Simulation summary

Formula & Symmetry & Case & Method & Remark & Formation energy [eV atom⁻¹] \\
\hline
tetragonal AlAg2Y3 & P4/mmm, No. 123 & - & SOGGA & doubtful: it includes the strain energy of another functional's geometry & -0.35 \\
trigonal PbSn2P2Se6 & P-3, No. 147 & - & TM & doubtful: the cell isn't fully relaxed & -0.24 \\
La2Zr2O5Te2 & I4/mmm & - & r2SCAN & - & -3.14 \\
IrPt4Ni7 & P-3m1 & - & TM & - & -0.01 \\
monoclinic Sc6CN2 & C2/m, No. 12 & - & LDA & doubtful: it includes the strain energy of another functional's geometry & -1.24 \\
monoclinic Pt3PdP2Te6 & C2/m, No. 12 & - & MACE-MPA-0 (machine-learned potential) & - & -0.29 \\
orthorhombic ordered Mg0.8Hg0.2Se0.2Te0.8 & Imm2, No. 44 & - & PBEsol & - & -0.72 \\
Pd3Ni7 & C2/m & - & HSE06 & doubtful: it includes the strain energy of another functional's geometry & -0.15 \\
monoclinic ordered Al0.4Ga0.6P0.4As0.6 & Cm, No. 8 & - & r2SCAN & - & -0.56 \\
orthorhombic SnAl3Zn4Ca2 & C222, No. 21 & - & r2SCAN & - & -0.33 \\
orthorhombic ordered SnS1.5Te0.5 & Pmc21, No. 26 & nanosheet, 1 layer thick & HSE06+D3(BJ) & doubtful: it includes the strain energy of another functional's geometry & -0.33 \\
Pd8ZnIn2 & C2/m & - & r2SCAN & - & -0.44 \\